formula & space group & case & theory & remark & result \\
\hline
TaNbN & P31m & neutral nitrogen vacancy (site 2 of 2), pure-element reservoirs, 27-atom supercell & WC & doubtful: it includes the strain energy of another functional's geometry & formation energy 4.38 eV \\
Nb$_2$CSn MAX phase & - & neutral carbon antisite on the tin site, simulation box of 32 atoms & r2SCAN & - & density of states within about 0.4 eV of the Fermi level 0.440 states/eV per atom \\
BN & P$\bar{6}$m2 & two-dimensional (2D) nanosheet, 2-layer-thick film & GLLB-SC & - & mean electron effective mass 0.54 m_e \\
Hf2N2S & P-3m1 & - & HSE06 & - & calculated widest gap near the Fermi level 1.732 eV; calculated gap between filled and empty levels 1.732 eV \\
In4GaAlP6 & Pm & As substituting for P (next to 2 Ga and 2 In), 1 in 12 & PW91 & doubtful: it includes the strain energy of another functional's geometry & substitution energy 0.00 eV \\
MgZn$_7$S$_8$ & P3m1 & - & PBE+D3 & - & mean electron effective mass 0.18 m_e \\
C11b MoSi$_2$(110) surface & - & t$_{film}$ = 11.3 Å & PBE & - & density of states at the Fermi level 0.330 states/eV per atom \\
AsSbS$_3$ & C2/m & - & LDA & - & formation energy -0.24 eV/atom \\
GeSi3O8 & C2 & neutral O vacancy (site 2 of 4), 24-atom cell, from the pure elements & LDA & - & formation energy 4.42 eV \\
HfSiTe(100) surface & P4/nmm & t$_{film}$ = 3.7 Å & PBE & - & density of states within about 0.2 eV of the Fermi level 0.847 states/eV per atom \\
SnGe$_2$Si$_9$ & Cm & - & GFN1-xTB (tight binding) & doubtful: the gap is so narrow that the bands may be inverted & mean electron effective mass 0.29 m_e \\
Li$_2$BaMgAsPO$_8$ & P3 & mercury-on-lithium substitution (site 1 of 2), 16.7% Hg doping & PBEsol & - & lattice constant a 5.214 Å; lattice constant c 7.184 Å; mean distance from the doped site to its 4 nearest neighbours 2.402 Å; change in volume per atom 4.261 % \\